Simulation summary

## ScIrPdGa (No. 119)
DFT-r2SCAN results
magnitude of C_Q(Pd): 66.5 MHz
highest NQR transition frequency for Pd: 19.9 MHz
gallium electric field gradient (V_zz): 0.14 ×10²¹ V/m²
EFG asymmetry (Ga): 0.00
magnitude of C_Q(Ga): 0.559 MHz
highest NQR transition frequency for Ga: 0.279 MHz

## Zn2AlTe4 (No. 111)
r2SCAN+rVV10 results
magnitude of C_Q(Al): 1.31 MHz
highest NQR transition frequency for Al: 0.394 MHz
tellurium electric field gradient (V_zz): -9.97 ×10²¹ V/m²
EFG asymmetry (Te): 0.71

## MgRuSn2 (Cmcm)
DFT-r2SCAN results
magnitude of C_Q(Ru): 86.4 MHz
highest NQR transition frequency for Ru: 25.9 MHz
tin electric field gradient (V_zz): -14.9 ×10²¹ V/m²
EFG asymmetry (Sn): 0.44

## TiTa2V2B6 (Cmmm)
DFT-r2SCAN results
magnitude of C_Q(Ta): 465 MHz
highest NQR transition frequency for Ta: 99.7 MHz
vanadium electric field gradient (V_zz): 1.49 ×10²¹ V/m²
EFG asymmetry (V): 0.32
magnitude of C_Q(V): 1.88 MHz
highest NQR transition frequency for V: 0.398 MHz

## BaCuTe2O7 (No. 40)
DFT-r2SCAN results
magnitude of C_Q(Cu): 59.7 MHz
highest NQR transition frequency for Cu: 29.9 MHz

## Na2ScGaBr6 (No. 146)
r2SCAN+rVV10 results
magnitude of C_Q(Ga): 1.58 MHz
highest NQR transition frequency for Ga: 0.789 MHz

## LaSc2Pt2 (No. 139)
DFT-r2SCAN results
magnitude of C_Q(Sc): 8.33 MHz
highest NQR transition frequency for Sc: 1.79 MHz

## ZrCoZn3 (No. 11)
DFT-r2SCAN results
magnitude of C_Q(Co): 19.0 MHz
highest NQR transition frequency for Co: 4.03 MHz

## RbEuZrF7 (No. 63)
DFT-r2SCAN results
magnitude of C_Q(Eu): 236 MHz
highest NQR transition frequency for Eu: 64.8 MHz
zirconium electric field gradient (V_zz): -2.38 ×10²¹ V/m²
EFG asymmetry (Zr): 0.11
magnitude of C_Q(Zr): 10.1 MHz
highest NQR transition frequency for Zr: 3.03 MHz

## wurtzite-stannite Cu2MgSiSe4
DFT-r2SCAN results
magnitude of C_Q(Mg): 2.09 MHz
highest NQR transition frequency for Mg: 0.627 MHz
silicon electric field gradient (V_zz): 0.26 ×10²¹ V/m²
EFG asymmetry (Si): 0.76

## Nb2MnFe3 (R-3m)
DFT-r2SCAN results
magnitude of C_Q(Mn): 14.8 MHz
highest NQR transition frequency for Mn: 4.45 MHz
iron electric field gradient (V_zz): -3.44 ×10²¹ V/m²
EFG asymmetry (Fe): 0.26

## K2MgP2S6 (P21/c)
r2SCAN+rVV10 results
magnitude of C_Q(Mg): 2.44 MHz
highest NQR transition frequency for Mg: 0.713 MHz
phosphorus electric field gradient (V_zz): -0.94 ×10²¹ V/m²
EFG asymmetry (P): 0.38